DFT results

With r2SCAN+rVV10, we obtain for ScHf3Zr2CuTe2 (space group P3121, #152) a magnetic moment of 0.00 μ_B/atom.

Calculations on K2MgTiSi2 (space group P-4m2) with r2SCAN meta-GGA yield a magnetic moment of 0.00 μ_B/atom.

Calculations on CsNaSb (space group C2/m, #12) with r2SCAN+rVV10 yield a magnetic moment of 0.00 μ_B/atom.

Calculations on SnTa2O6 (space group Cm, #8) with r2SCAN meta-GGA yield a magnetic moment of 0.00 μ_B/atom.

With r2SCAN+rVV10, we obtain for Mg3ZnO4 (space group Cm, #8) a magnetic moment of 0.00 μ_B/atom.

With r2SCAN meta-GGA, we obtain for wurtzite gallium(III) antimonide (space group P63mc, #186) a magnetic moment of 0.00 μ_B/atom.

Calculations on AgNiVO4 (space group Pnma) with r2SCAN+U yield a magnetic moment of 0.00 μ_B/atom.

With r2SCAN meta-GGA, we obtain for SnTaS2 (space group P63/mmc, #194) a magnetic moment of 0.00 μ_B/atom.

Calculations on Ba11Zr5Sb6O33 (space group R3m) with r2SCAN meta-GGA yield a magnetic moment of 0.00 μ_B/atom.

Calculations on YGaN2 (space group I-42d, #122) with r2SCAN meta-GGA yield a magnetic moment of 0.00 μ_B/atom.

Calculations on PdPt3In4 (space group R3, #146) with r2SCAN+rVV10 yield a magnetic moment of 0.00 μ_B/atom.

Calculations on GeTe2Se2S6O18F6 (space group P-1, #2) with r2SCAN+D4 yield a magnetic moment of 0.00 μ_B/atom.

With HSE06+D3, we obtain for As2Te2Se (space group R-3m, #166) a magnetic moment of 0.00 μ_B/atom.

Calculations on Li2In3Si2As (space group Imm2, #44) with r2SCAN meta-GGA yield a magnetic moment of 0.00 μ_B/atom.

With r2SCAN+rVV10, we obtain for K2Mg4Bi2TeSe (space group P21, #4) a magnetic moment of 0.00 μ_B/atom.

Calculations on La2Ga3AlN6 (space group P1, #1) with DFT (PBEsol) yield a magnetic moment of 0.00 μ_B/atom.

Calculations on MgGa (space group P42/mnm) with r2SCAN meta-GGA yield a magnetic moment of 0.00 μ_B/atom.

Calculations on Li2Ca3Mg4C6P5 (space group R3m) with r2SCAN meta-GGA yield a magnetic moment of 0.00 μ_B/atom.

Calculations on KMn7O12 (space group Im-3) with r2SCAN meta-GGA yield a magnetic moment of 1.30 μ_B/atom.

With r2SCAN+U, we obtain for Cu2NiTiO4 (space group P2/m) a magnetic moment of 0.00 μ_B/atom.

With HSE06 hybrid DFT, we obtain for KCuZnP4 (space group F222) a magnetic moment of 0.00 μ_B/atom.

Calculations on BaSrCu4O4 (space group I-4m2, #119) with r2SCAN+U yield a magnetic moment of 0.00 μ_B/atom.

With r2SCAN meta-GGA, we obtain for LaP3N6 (space group Pbca) a magnetic moment of 0.00 μ_B/atom.

Calculations on C12H13BNF (space group P1, #1) with r2SCAN+D4 yield a magnetic moment of 0.00 μ_B/atom.

With r2SCAN meta-GGA, we obtain for Ti3NbC2N2 (space group R-3m, #166) a magnetic moment of 0.00 μ_B/atom.

With r2SCAN meta-GGA, we obtain for Hf8Ti3Ta5Al12 (space group Cmm2, #35) a magnetic moment of 0.00 μ_B/atom.

Calculations on LuScO3 (space group R-3) with r2SCAN meta-GGA yield a magnetic moment of 0.00 μ_B/atom.

With r2SCAN meta-GGA, we obtain for TiMo3N (space group P4/nmm) a magnetic moment of 0.00 μ_B/atom.

With r2SCAN+rVV10, we obtain for Hg2ZnAs2 (space group P212121, #19) a magnetic moment of 0.00 μ_B/atom.

With DFT (PBEsol), we obtain for PaGeSb (space group P4/nmm, #129) a magnetic moment of 0.00 μ_B/atom.

With DFT (PBEsol), we obtain for Sc3NbAs4 (space group P63/mmc, #194) a magnetic moment of 0.00 μ_B/atom.

With optB86b-vdW, we obtain for PbBi (space group P4/nmm, #129) a magnetic moment of 0.00 μ_B/atom.